{"formula": "clean Ge(100) surface with the p(2×2) buckled-dimer reconstruction", "case": "recoil ejection of Ge from the surface, kick along the outward normal to the Ge atom, which has 4 Ge-Ge bonds to the surface and lies 1.62 Å below the highest atom, 1.28 nm² cell at 0 K, one trajectory after a recoil of 9.06 eV", "xc": "r2SCAN molecular dynamics", "outward z-displacement of Ge at time 102.8 fs [angstrom]": 3.56, "outward z-displacement of Ge at time 125.41 fs [angstrom]": 4.05, "outward z-displacement of Ge at time 152.13 fs [angstrom]": 4.51, "outward z-displacement of Ge at time 189.4 fs [angstrom]": 5.02, "outward z-displacement of Ge at time 237.26 fs [angstrom]": 5.52}
{"formula": "bare Si0.5Ge0.5(100), with buckled dimers (p(2×2))", "case": "recoil ejection of Ge from the surface, kick along the outward normal to the Ge atom, which has 2 Ge-Ge and 1 Ge-Si bonds to the surface and is outermost, 1.22 nm² cell at 0 K, one trajectory after a recoil of 7.518 eV", "xc": "r2SCAN molecular dynamics", "outward z-displacement of Ge at time 131.34 fs [angstrom]": 3.54, "outward z-displacement of Ge at time 171.09 fs [angstrom]": 4.04}